First-principles data

Formula; Space group; Theory; Modulus of rigidity (G) [GPa]; Modulus of elasticity in tension [GPa]
TiGeTe6; C2/m, No. 12; r2SCAN+rVV10; 16; 39
Cs3BiSe3; P213, No. 198; DFT-r2SCAN; 5; 14
In4SnSe4; Pa-3, No. 205; DFT-r2SCAN; 16; 40
Bi7NbSb24S48; Cm, No. 8; r2SCAN+rVV10; 18; 45
Sc2CH2; P-3m1; DFT-r2SCAN; 92; 220
Cu3MnTe4; P-43m, No. 215; DFT-r2SCAN; 15; 39
Cu5Si2; C2/m, No. 12; DFT-r2SCAN; 55; 148
ordered Mg0.75Zn0.25Se; P-43m, No. 215; r2SCAN+rVV10; 19; 52
Ho3CBi; Pm-3m, No. 221; r2SCAN+rVV10; 59; 145
Fe11Ru5; P4/mmm; DFT-r2SCAN; 95; 247
Hf14ZrOsO32; P1, No. 1; DFT-r2SCAN; 103; 266
WTe7S8O32; P1; DFT-r2SCAN; 16; 39
KH2AsO4; Fdd2; r2SCAN+rVV10; 15; 40
aurostibite (gold diantimonide); -; DFT-r2SCAN; 30; 79
BaSm2S4; Pnma; r2SCAN+rVV10; 31; 78
ZrIrAs; Pnma, No. 62; DFT-r2SCAN; 89; 233
NbVO4; P21/c, No. 14; r2SCAN+U; 102; 264
Sr3Ag2Sn3; Cmcm, No. 63; r2SCAN+rVV10; 28; 70
Ni-lizardite (nickel silicate hydroxide); -; DFT-r2SCAN; 33; 85
LiBaSb; Pnma, No. 62; DFT-r2SCAN; 20; 50
Sm3Co2Ge3; Cmcm, No. 63; DFT-r2SCAN; 56; 138
Y2SiP; Cmcm, No. 63; DFT-r2SCAN; 60; 147
Sc6GeS3; P21/m, No. 11; DFT-r2SCAN; 45; 116
MnSn2O6; Pbcn; r2SCAN+U+rVV10; 104; 268
AuSi29N40; P1, No. 1; DFT-r2SCAN; 115; 298
GdHO; Pnma; DFT-r2SCAN; 67; 168
Y4Ni3Ge; Pmm2, No. 25; DFT-r2SCAN; 25; 68
CuPdO2; P42/mmc, No. 131; DFT-r2SCAN; 41; 113
MgTa2Ru3; P-3m1, No. 164; DFT-r2SCAN; 128; 325
ZrTaB4; P6/mmm; DFT-r2SCAN; 229; 539
Gd3VO6; Cmc21, No. 36; DFT-r2SCAN; 57; 151
ordered Hg0.25Zn0.75Te; I-42m, No. 121; r2SCAN+rVV10; 22; 57